{"formula": "KLa2NaO12Sn4", "sg": "No. 25", "xc": "SevenNet-l3i5 (machine-learned potential)", "remark": "doubtful: the cell and its end members may not have kept one structure", "mixing energy relative to KLaSn2O6 and NaLaSn2O6 in the Amm2 structure [meV per atom]": -19.28}